First-principles data

Pd8Ga2Te (space group C2/m) was studied in r2SCAN, where its G-modulus equals 31.8 GPa, its elastic modulus equals 88.4 GPa, its Poisson's ratio equals 0.39, its D$_{calc}$ equals 10.7 g/cm3, its K equals 125 GPa and its universal anisotropy index (5G_V/G$_R$ + K$_V$/K$_R$ − 6) equals 1.6. orthorhombic Sc$_3$Zr$_5$ (space group Pmm2) was studied in r2SCAN, where its E$_f$ equals 0.01 eV/atom. Within r2SCAN+U, tetragonal CoFeRhO$_4$ (space group P4$_1$22) is found to have a bulk-to-shear modulus ratio of 3.35, a longitudinal elastic wave velocity (v$_l$) of 6.61 km/s, a transverse acoustic velocity of 3.06 km/s, an average acoustic velocity of 3.44 km/s, a Debye temperature of 462 K and a theoretical minimum κ$_L$ of 1.4 W m⁻¹ K⁻¹. tetragonal La$_2$AgAu$_4$Al$_3$ (space group P-4m2) was studied in r2SCAN, where its unscreened Drude plasma frequency ħω_p equals 4.22 eV, its minimum Drude plasma frequency over polarization directions equals 2.95 eV, its lowest bulk plasmon energy equals 11.22 eV, its plasmonic quality factor −ε$_1$/ε$_2$ at 633 nm equals 0.44, its solar-weighted absorptance of an optically thick sample equals 36 % and its luminous transmittance T$_{lum}$ for a 10 nm thin film equals 33 %. Na2Au3Si2 (space group C2/m) was studied in r2SCAN, where its unscreened Drude plasma frequency ħω_p equals 4.30 eV, its minimum Drude plasma frequency over polarization directions equals 2.89 eV, its lowest bulk plasmon energy equals 10.91 eV, its solar-weighted absorptance of an optically thick sample equals 47 %, its luminous transmittance T$_{lum}$ for a 10 nm thin film equals 31 % and its width of the hyperbolic region equals 0.00 eV. Within r2SCAN+rVV10, orthorhombic Ba$_2$MnZrSe$_5$ (space group Cmc2$_1$) is found to have a main component V$_{zz}$ of the EFG tensor at Mn of 4.91 ×10²¹ V/m², a η$_Q$(Mn) of 0.45, a magnitude of the Mn quadrupole coupling constant of 39.2 MHz, a highest Mn NQR frequency of 11.3 MHz, a main component V$_{zz}$ of the EFG tensor at Zr of -7.82 ×10²¹ V/m² and a η$_Q$(Zr) of 0.36. Within r2SCAN, BaCuCmO2(BO3) (space group P4bm) is found to have a valence-band separation E$_{v1}$ − E$_{v2}$ within the VBM spin channel of 0.42 eV. Within r2SCAN, monoclinic Li$_2$CdUSe$_4$ (space group P2/m) is found to have an effective hole mass parallel to b of 0.55 m0, a hole effective mass at 8° from [101] of 9.9 m0 and a hole effective mass at 8° from [10−1] of 46 m0. tetragonal Sr$_2$Cu$_4$SnAs$_3$ (space group P-4m2) was studied in r2SCAN, where its free-carrier plasma frequency equals 3.62 eV, its Fermi velocity v$_F$ (rms) equals 5.31 ×10⁵ m/s, its resistivity–mean free path product (ρλ) equals 22.7 ×10⁻¹⁶ Ω m², its smallest principal plasma frequency equals 1.63 eV, its max. plasma freq. equals 4.28 eV and its ρ$_{0λ}$ along the best axis equals 16.8 ×10⁻¹⁶ Ω m². Within r2SCAN+U, monoclinic PbFe$_3$(P$_2$O$_7$)$_2$ (space group P2$_1$/c) is found to have a valence-band separation E$_{v1}$ − E$_{v2}$ within the VBM spin channel of 0.08 eV. Hf2MnPt (space group P4/mmm) was studied in r2SCAN, where its magnitude of the Mn quadrupole coupling constant equals 14.8 MHz and its highest Mn NQR frequency equals 4.44 MHz. WFe2Pt (space group I-4m2) was studied in r2SCAN, where its λ at the reflectance dip equals 720 nm and its reflectance R(λ$_{dip}$) equals 54 %. Within r2SCAN+U, orthorhombic Li$_2$CoGaF$_8$ (space group Cmmm) is found to have a m$_h$* (∥ a) of 6.4 m0, an effective hole mass parallel to b of 41 m0 and a hole mass parallel to the c-axis of 42 m0. Within r2SCAN, Na4ThW4O16 (space group I41/a) is found to have a band-gap shift per unit pressure of 10.9 meV/GPa, a calculated V(dE_g/dV) of -0.50 eV, a calculated hydrostatic deformation potential of the lowest direct gap (dE/d ln V) of -0.72 eV and a K of 45.6 GPa. monoclinic CsCaMnCl$_6$ (space group C2) was studied in r2SCAN+U+rVV10, where its E_above_hull equals 71 meV atom⁻¹ and its D$_{calc}$ equals 2.50 g/cm3. rhombohedral Ba$_2$Au$_6$ZnGa (space group R-3m) was studied in r2SCAN, where its worst-axis ρ$_{0λ}$ equals 28.8 ×10⁻¹⁶ Ω m². monoclinic Y$_2$Ru$_2$Zn$_2$C (space group C2/m) was studied in r2SCAN, where its main component V$_{zz}$ of the EFG tensor at Y equals -1.02 ×10²¹ V/m², its η$_Q$(Y) equals 0.76, its main component V$_{zz}$ of the EFG tensor at Ru equals -2.66 ×10²¹ V/m², its η$_Q$(Ru) equals 0.82, its magnitude of the Ru quadrupole coupling constant equals 29.5 MHz and its highest Ru NQR frequency equals 8.05 MHz. hexagonal Hf$_4$GaSiC$_2$ (space group P-6m2) was studied in r2SCAN, where its Hf 5d orbital occupancy per atom equals 2.9, its Ga 4s orbital occupancy per atom equals 1.2, its mean energy of the filled gallium 4s states measured from the Fermi level equals -6.02 eV, its Ga 4p orbital occupancy per atom equals 2.2, its mean energy of the filled gallium 4p states measured from the Fermi level equals -2.29 eV and its Si 3p orbital occupancy per atom equals 2.8. Within r2SCAN+U+rVV10, trigonal CsYVCl$_6$ (space group P312) is found to have a hole effective mass in the ab plane of 46 m0. Within r2SCAN, ErMoB₃ (space group P2₁/m) is found to have a reflectivity (450 nm) of 44 %, a reflectivity (550 nm) of 49 %, a reflectivity (633 nm) of 48 % and a reflectivity (650 nm) of 49 %. monoclinic SrZnBe$_2$F$_8$ (space group C2/m) was studied in r2SCAN, where its volume per atom equals 12.5 A^3/atom. Within r2SCAN+rVV10, rhombohedral C$_8$H$_2$Ni$_2$O$_6$ (space group R3m) is found to have a main component V$_{zz}$ of the EFG tensor at Ni of 9.69 ×10²¹ V/m², a η$_Q$(Ni) of 0.49, a magnitude of the Ni quadrupole coupling constant of 38.0 MHz and a highest Ni NQR frequency of 19.7 MHz. Within r2SCAN, tetragonal MoCrIr$_2$ (space group P4/mmm) is found to have a first-neighbor distance r(Cr–Ir) of 2.69 Å and a first-neighbor distance r(Mo–Ir) of 2.73 Å. Within r2SCAN+U+rVV10, monoclinic CrH$_2$Br$_6$ (space group C2/c) is found to have a magnitude of the H quadrupole coupling constant of 0.120 MHz and a highest H NQR frequency of 0.091 MHz. Within r2SCAN, TmIr (space group Pm-3m) is found to have an average atomic basin volume of thulium from Bader analysis of 13.4 Å^3 and an average atomic basin volume of iridium from Bader analysis of 24.3 Å^3. Within r2SCAN, tetragonal CaNpRh$_5$P$_2$ (space group P4/mmm) is found to have an average atomic basin volume of calcium from Bader analysis of 12.2 Å^3, an average atomic basin volume of neptunium from Bader analysis of 17.4 Å^3, an average atomic basin volume of rhodium from Bader analysis of 16.9 Å^3 and an average atomic basin volume of phosphorus from Bader analysis of 15.3 Å^3. Within r2SCAN, tetragonal Sr$_2$ZrPd$_3$Sb$_4$ (space group P-4m2) is found to have a density of states at the Fermi level with spin-orbit coupling of 0.41 per eV per atom. triclinic C$_{14}$H$_{10}$O$_4$Sn (space group P-1) was studied in r2SCAN+rVV10 shifted to the HSE06 gap, where its energy at which direct absorption first reaches 1 per micrometre equals 3.03 eV, its calculated absorption onset relative to the band gap equals 0.02 eV, its energy at which direct absorption first reaches 10 per micrometre equals 3.20 eV, its direct contribution to the absorption coefficient at 589 nm equals 0.00 per μm and its theoretical maximum power conversion efficiency of a 0.5 μm thick solar cell from direct absorption equals 4.1 %. Within r2SCAN, Nb6WIr (space group Amm2) is found to have an average Bader charge of Nb of 0.46 e, an average Bader charge of W of -0.83 e and an average Bader charge of Ir of -1.93 e. Within r2SCAN, Y3HfRh4 (space group P4/mmm) is found to have an interband part of Im ε(ω) at a photon energy of 3 eV of 8.9 and an interband part of Im ε(ω) at a photon energy of 5 eV of 9.8. Within r2SCAN+rVV10, CeAg₃Te₃ (space group R3̄) is found to have a magnetic moment on the cerium atom of 1.05 μ_B. monoclinic Rb$_2$GaPuBr$_6$ (space group P2$_1$/c) was studied in r2SCAN+U, where its Rb 4p orbital occupancy per atom equals 6.0, its centroid of the occupied Rb 4p PDOS (E$_{VBM}$ = 0) equals -10.15 eV, its Ga 4s orbital occupancy per atom equals 1.9, its centroid of the occupied Ga 4s PDOS (E$_{VBM}$ = 0) equals -3.04 eV, its Ga 4p orbital occupancy per atom equals 0.9 and its Pu 6d orbital occupancy per atom equals 1.9.